We ran GGA-PBEsol on Ru2VSi (space group #225) and found that its lattice parameter a is 5.871 angstrom.